DFT results

Cr5O9 (space group C2/c) by r²SCAN+U -> formation energy per atom -2.2 eV atom⁻¹
CaLuAgTe3 (space group Pnma) by r²SCAN+rVV10 -> total magnetic moment per atom 0.0 μ_B/atom
SrCu3SbO5 (space group P2221) by DFT-r2SCAN -> average volume per atom 14 Å³/atom
(011)-oriented Fe2Al9 surface (space group P2_1/c) by DFT-r2SCAN -> specific surface energy 1.4 J/m^2
CrV2O6 (space group Pc) by r²SCAN+U -> total magnetic moment per atom 0.4 μ_B/atom
(0001)-oriented V3CS2 surface (space group P6_3/mmc) by DFT-r2SCAN -> specific surface energy 0.9 J/m^2
Mg7Zn2Fe21O39N (space group Cm) by DFT-r2SCAN -> bulk modulus K 177 GPa
Ce3EuErN5 (space group Cm) by DFT-r2SCAN -> formation energy per atom -1.7 eV atom⁻¹